First-principles data

## a-InGaZnO4 (low density, 5.24 g/cc), Ga atom (bonded to 4 O; 3.03 Å from the defect) at an O vacancy (charge 0; the missing O was bonded to 1 Ga and 2 Zn; nearest metals Ga at 1.6 Å, Zn at 1.7 Å, Zn at 2.1 Å, Zn at 2.9 Å and Ga at 3.0 Å)
HSE06 on r2SCAN geometries results
remark: such values missed their lab check; a learned potential made the glass; includes a lasting rearrangement of the glass; the sign means little, as η is near 1
⁷¹Ga C_Q: 15.3 MHz